Simulation summary

1. clean W(110) vs. a-Si3N4 bearing 4.3 NH2/nm² and 4.3 NH/nm², initial uptake of MoCl5 after the inhibitor thiophene (100 Pa; a full layer wherever it stays), precursor partial pressure 10 Pa: transition-state theory on rev-vdW-DF2//r2SCAN+rVV10 (no better than guessing on published processes) (remark: this method missed its lab check on sticking probabilities; first steps on ideal surfaces, not a film's selectivity; one patch of a glass that a learned potential made; the limits are for a further step that takes 1 s or no time; the slab has a lower form; this approach missed its lab check on selectivity; uptake on Si3N4 may be too high; uptake on W(110) is rough) lower bound on log10 of the ratio of uptake rates, W(110) to Si3N4, at 250 °C -3.3, lower bound on log10 of the ratio of uptake rates, W(110) to Si3N4, at 400 °C -6.0, lower bound on log10 of the ratio of uptake rates, W(110) to Si3N4, at 550 °C -8.2, log10(uptake rate on W(110) / uptake rate on Si3N4) at 250 °C, upper limit 0.0, log10(uptake rate on W(110) / uptake rate on Si3N4) at 400 °C, upper limit 0.5, log10(uptake rate on W(110) / uptake rate on Si3N4) at 550 °C, upper limit 1.4